Formula & System & Method & Remark & q$_{Bader}$(TS) summed over the atoms from the gas [e] & sum of the Bader charges of the atoms from the gas phase (products adsorbed) [e] \\
\hline
α-quartz SiO2(0001) with 9.7 F per nm² & etch step (*O)2SiF2 + H2O(g) → (*O)SiF2(OH) + *OH (H2O breaking the Si-O back bond), 1.44 nm² cell & r2SCAN+rVV10 & charges from the smooth valence density & -0.04 & -0.08 \\